Q: What does rev-vdW-DF2//r²SCAN+rVV10 give for the ligand transfer F* + Al(CH3)3 → CH3* + AlF(CH3)2, which hands CH3 to a top Al atom (originally bonded to 3 O and 3 F; already with 1 CH3 in place of as many F) on fluorinated alpha-Al2O3(0001), 15.3 F/nm² (1.37 nm² cell) (remark: not checked against measurements; a surface atom is also pulled from its site; other bonds change too; the product has a lower form)?
A: The ΔE (separated reactants → separated products) is 2.31 eV and the energy of the desorbed gaseous product relative to its adsorbed state is 2.11 eV.

Task: estimate the r²SCAN on r²SCAN+rVV10 geometries result for the reaction Si-O + HCl → Si-Cl + H-O of one molecule with one Si-O bond in Zn2SiO4 in the amorphous state (lowest found in a search over such bonds) (remark: the same calculation in r2SCAN+rVV10 missed its lab check on reaction energies; a learned potential made the glass; the search is unsure in glasses with a metal).
Answer: energy change on reaction, starting from the free gas and the gas-free glass (negative when favoured) -0.09 eV

Task: estimate the r²SCAN+rVV10 result for the reaction F* + H* → HF(g) (recombinative desorption) at two top atoms that face each other across a trough (Si-F and Si-H) on otherwise H-covered Si(110) (1.25 nm² cell) (remark: not checked against measurements).
Answer: net reaction energy to the desorbed, separated products 3.31 eV, E_rxn, adsorbed final state, no desorption 3.24 eV and energy needed to release the adsorbed product into the gas phase 0.07 eV

Q: What does rev-vdW-DF2//r²SCAN+rVV10 give for the etch step Cl(g) → Cl (on its neighbour Si), with the surface's Ge-Si parted (the first reaction of Cl• near the Ge-Si dimer bond of (*Si)2(*SiCl)GeCl) on Si0.5Ge0.5(100)-(2×1), with one Cl on each dimer atom (near the site: one Si atom starts bonded to Cl at 2.04, Ge at 2.38, Ge at 2.39, Ge at 2.46 Å, 1.22 nm² cell) (remark: not checked against measurements; a structure isn't fully relaxed; its electronic state is in doubt; one random arrangement of the alloy; without the halogen atom's spin-orbit coupling)?
A: The energy change from the separated reactants to the product is -1.86 eV.

Task: estimate the rev-vdW-DF2 result for AlH2I* → AlH2* + I* on the Al-terminated NiAl(100) surface (remark: this method puts whole depositions too far uphill).
Answer: surface reaction energy ΔE, each adsorbate in its own cell -0.30 eV

Task: estimate the r²SCAN+rVV10//rev-vdW-DF2 result for the surface reaction HCOOH* → CHOH* + O* over Ru(10-15) in the presence of 1.8 adsorbed acac groups per nm² (1.69 nm² cell, acac: acetylacetonate) (remark: not checked against measurements).
Answer: surface reaction energy ΔE, each adsorbate in its own cell -0.71 eV

Q: What does HSE06-D3(BJ)//r²SCAN+rVV10 give for the reaction O-V(NMe2)3* → O-VH(NMe2)2* + MeN=CH2 (β-hydride elimination; following O-H* + V(NMe2)4 → O-V(NMe2)3* + HNMe2; the grafted V is bonded to one O of the surface) on hydroxylated α-cristobalite SiO2(101) with 4.9 single silanols per nm² (1.63 nm² cell) (remark: not checked against measurements; the initial surface has a lower form; the reference surface isn't in its lowest form)?
A: The net reaction energy to the desorbed, separated products is 2.18 eV, the best-site reaction energy, products separated is 2.08 eV and the E_rxn, adsorbed final state, no desorption is 1.40 eV.

Q: What does rev-vdW-DF2 on r²SCAN+rVV10 geometries give for the reaction Si-O + H2 → Si-H + H-O of one molecule with one Si-O bond in amorphous Al2SiO5 (lowest found in a search over such bonds) (remark: the same calculation in r2SCAN+rVV10 missed its lab check on reaction energies; a learned potential made the glass; the search is unsure in glasses with a metal)?
A: The energy change on reaction, starting from the free gas and the gas-free glass (negative when favoured) is 0.61 eV.

Task: estimate the PBE0-D3(BJ) on r²SCAN+rVV10 geometries result for the reaction Si-Si + NH3 → Si-NH2 + H-Si of one molecule with one Si-Si bond in amorphous SiO_x network with stoichiometry x = 1.75 (represented by Si40O70) (at one 2.35 Å bond picked as typical, with the attacked Si bonded to 3 O and 1 Si, and the leaving Si to 3 O and 1 Si at angles of 102°, 103° and 132° to the bond) (remark: the same calculation in r2SCAN+rVV10 missed its lab check on reaction energies; the glass is a bond-switching model; other bonds change too).
Answer: energy change on reaction, starting from the free gas and the gas-free glass (negative when favoured) 0.06 eV

Q: What does optB88-vdW//rev-vdW-DF2 give for CHCCHCHO(ads) → CHCCHCO(ads) + H(ads) on the Rh(100) surface (remark: not checked against measurements)?
A: The surface reaction energy ΔE, each adsorbate in its own cell is 0.10 eV.

Q: What does HSE06-D3(BJ)//r²SCAN+rVV10 with a ωB97M-V cluster correction give for the etch step (*Ge)2(*GeF)GeF + H(g) → (*Ge)2GeHF + *GeF• (H• breaking the Ge-Ge dimer bond) on fluorine-passivated Ge(100)-2×1 surface with one fluorine atom on each dimer atom (1.28 nm² cell) (remark: not checked against measurements)?
A: The E_rxn (product minus isolated reactants) is -2.00 eV.

Q: What does rev-vdW-DF2 give for the reaction HCHO* → HCO* + H* on Al/Ru-terminated RuAl(110) (remark: not checked against measurements)?
A: The surface reaction energy ΔE, each adsorbate in its own cell is -0.55 eV.

Task: estimate the rev-vdW-DF2//r²SCAN+rVV10 result for the ligand transfer F* + Zn(CH3)2 → CH3* + ZnF(CH3), which hands CH3 to a top Sc atom (originally bonded to 5 F) on (100) ScF3 at the fivefold site (1.62 nm² cell) (remark: not checked against measurements; the product has a lower form).
Answer: ΔE (separated reactants → separated products) 2.07 eV

Task: estimate the optB88-vdW//rev-vdW-DF2 result for HCOOH(ads) → HCOO(ads) + H(ads) on Mo(110) at a PF3 precoverage of 3.6 nm⁻² (1.12 nm² cell) (remark: not checked against measurements).
Answer: surface reaction energy ΔE, each adsorbate in its own cell -1.05 eV

Q: What does optB88-vdW//rev-vdW-DF2 give for the reaction Ti(CH3CH(CH3)O)2* + H* → Ti(CH3CH(CH3)O)* + CH3CH(CH3)OH* on Si/Ti-terminated C54-TiSi2(131) (axes a < b < c) (remark: this method puts whole depositions too far uphill)?
A: The surface reaction energy ΔE, each adsorbate in its own cell is 1.78 eV.

Task: estimate the rev-vdW-DF2 result for SiF4* → SiF3* + F* on Ru/Si-terminated CsCl-type RuSi(110) with 3.1 Cl/nm² preadsorbed (0.97 nm² cell) (remark: not checked against measurements).
Answer: surface reaction energy ΔE, each adsorbate in its own cell -0.40 eV

Task: estimate the rev-vdW-DF2 on r²SCAN+rVV10 geometries result for the reaction Al-O + H2 → Al-H + H-O of one molecule with one Al-O bond in amorphous Al3O3N (at one 1.9 Å bond picked for a low transition state, with the attacked Al bonded to 5 O, and the leaving O to 3 Al at angles of 122° and 145° to the bond) (remark: the same calculation in r2SCAN+rVV10 missed its lab check on reaction energies; a learned potential made the glass; the search is unsure in glasses with a metal; the molecule falls apart with no barrier).
Answer: energy change on reaction, starting from the free gas and the gas-free glass (negative when favoured) 1.32 eV

Task: estimate the r²SCAN on r²SCAN+rVV10 geometries result for the reaction Si-C + HCl → Si-Cl + H-C of one molecule with one Si-C bond in amorphous SiOCN with 11% H (modelled as Si40O40N18C10H14) (at one 1.88 Å bond picked as typical, with the attacked Si bonded to 2 O and 2 C, and the leaving C to 2 H and 2 Si at angles of 106°, 107° and 120° to the bond) (remark: the same calculation in r2SCAN+rVV10 missed its lab check on reaction energies; the glass is a bond-switching model).
Answer: energy change on reaction, starting from the free gas and the gas-free glass (negative when favoured) 0.19 eV

Task: estimate the rev-vdW-DF2 on r²SCAN+rVV10 geometries result for the reaction As-Se + HF → As-F + H-Se of one molecule with one As-Se bond in amorphous As2Se3 (at one 2.43 Å bond picked for a low product, with the attacked As bonded to 3 Se, and the leaving Se to 2 As at an angle of 88° to the bond) (remark: the same calculation in r2SCAN+rVV10 missed its lab check on reaction energies; a learned potential made the glass).
Answer: energy change on reaction, starting from the free gas and the gas-free glass (negative when favoured) 0.03 eV

Task: estimate the r²SCAN on r²SCAN+rVV10 geometries result for the reaction C-C + HBr → C-Br + H-C of one molecule with one C-C bond in hydrogen-containing amorphous carbon (36 at.% H, cell formula C96H54) (mean over 2 typical bonds) (remark: the same calculation in r2SCAN+rVV10 missed its lab check on reaction energies; the glass is a bond-switching model; many such bonds gave no path; at some sites the product is barely a minimum).
Answer: energy change on reaction, starting from the free gas and the gas-free glass (negative when favoured) 2.39 eV

Task: estimate the r²SCAN+rVV10//rev-vdW-DF2 result for AlH(CH3)2* → Al(CH3)2* + H* over Al-terminated Al3Ta(110) in the presence of 3.6 N(CH3)2 per nm² (1.4 nm² cell) (remark: this method puts whole depositions too far uphill; the layer rearranges into a higher form than its reference, and a lower one may exist).
Answer: surface reaction energy ΔE, each adsorbate in its own cell -0.25 eV

Q: What does PBE0-D3(BJ) on r²SCAN+rVV10 geometries give for the reaction Al-O + HCl → Al-Cl + H-O of one molecule with one Al-O bond in Zr2Al2O7 in the amorphous state (at one 1.85 Å bond picked for a low transition state, with the attacked Al bonded to 5 O, and the leaving O to 1 Al and 3 Zr at angles of 91°, 101° and 110° to the bond) (remark: the same calculation in r2SCAN+rVV10 missed its lab check on reaction energies; a learned potential made the glass; other bonds change too; the search is unsure in glasses with a metal; the molecule falls apart with no barrier; the attacked bond doesn't fully break)?
A: The energy change on reaction, starting from the free gas and the gas-free glass (negative when favoured) is 0.18 eV.

Q: What does rev-vdW-DF2 give for CH3OH(ads) → CH2OH(ads) + H(ads) on MeCp-covered Ir(211) (1.6 MeCp/nm²) (1.82 nm² cell) (remark: not checked against measurements)?
A: The surface reaction energy ΔE, each adsorbate in its own cell is -0.67 eV.

Task: estimate the RPBE//r²SCAN+rVV10 result for the etch step *AlCl + HCl(g) → *AlCl-Cl + H (on 1 N), where Cl is shared with Al (HCl splitting its H-Cl bond; once the site has reacted with 1 HCl) on clean AlN(10-10) (0.93 nm² cell) (remark: not checked against measurements; other bonds change too; the product isn't quite the equation's).
Answer: E_rxn (product minus isolated reactants) -2.31 eV

Q: What does RPBE//rev-vdW-DF2 give for SiH2I2* → SiH2I* + I* over Si-terminated TaSi2(10-12) in the presence of 3.9 N(CH3)2 per nm² (1.53 nm² cell) (remark: not checked against measurements; an adsorbed state may be short-lived; it may split as it lands; the surface itself rearranges; the layer rearranges into a higher form than its reference, and a lower one may exist)?
A: The surface reaction energy ΔE, each adsorbate in its own cell is 0.32 eV.

Task: estimate the r²SCAN+rVV10 result for the reaction Si-O + H2S → Si-SH + H-O of one molecule with one Si-O bond in B- and P-doped silica glass with B:P:Si = 3:2:14 (simulated as Si28B6P4O75) (at one 1.62 Å bond picked as typical, with the attacked Si bonded to 4 O, and the leaving O to 2 Si at an angle of 143° to the bond) (remark: this method missed its lab check on reaction energies; the glass is a bond-switching model).
Answer: energy change on reaction, starting from the free gas and the gas-free glass (negative when favoured) 1.59 eV

Q: What does optB88-vdW//rev-vdW-DF2 give for the reaction Al(CH3CH(CH2)CH3)(MeCp)* → Al(MeCp)* + CH3CH(CH2)CH3* on Al-terminated D023-ZrAl3(110) (remark: this method puts whole depositions too far uphill)?
A: The surface reaction energy ΔE, each adsorbate in its own cell is -0.14 eV.

Q: What does r²SCAN+rVV10 give for the reaction Si2Cl6 → SiCl3* + SiCl3* (dissociative adsorption; SiCl3 = trichlorosilyl) on (2×1) oxygen-covered W(110) surface at half-monolayer coverage in threefold sites (1.13 nm² cell) (remark: not checked against measurements)?
A: The energy change on going from the separated reactants to the product is -1.04 eV and the reaction energy relative to the separated reactants, product at the best site found is -2.10 eV.

Q: What does RPBE//r²SCAN+rVV10 give for the reaction Ga(CH3)3(g) → Ga(CH3)2* + CH3* (dissociative adsorption; Ga(CH3)2 goes to the Sb atom and CH3 to the Al atom) at two bonded surface atoms (bare Al and bare Sb) on clean AlSb (110) (1.61 nm² cell) (remark: not checked against measurements)?
A: The energy change on going from the separated reactants to the product is -0.43 eV.

Q: What does rev-vdW-DF2//r²SCAN+rVV10 give for the reaction Cl* + H* → HCl(g) (recombinative desorption) at a threefold atom at the trench's edge and the dimer atom that it bears (In-Cl and As-H) on otherwise clean InAs(001) with the β2(2×4) reconstruction (2.96 nm² cell) (remark: not checked against measurements)?
A: The net reaction energy to the desorbed, separated products is 1.05 eV, the E_rxn, adsorbed final state, no desorption is 0.80 eV and the energy needed to release the adsorbed product into the gas phase is 0.25 eV.

Q: What does RPBE//rev-vdW-DF2 give for scission of surface-bound CNH2 into surface-bound NH2 and a carbon adatom on the Co/Si termination of CoSi2(110) (remark: not checked against measurements)?
A: The surface reaction energy ΔE, each adsorbate in its own cell is -0.21 eV.

Task: estimate the rev-vdW-DF2 result for the elementary step MoI4* + SiCl3* → MoI3* + SiCl3I* on Si-terminated Mo5Si3(110) (remark: this method puts whole depositions too far uphill).
Answer: surface reaction energy ΔE, each adsorbate in its own cell -0.47 eV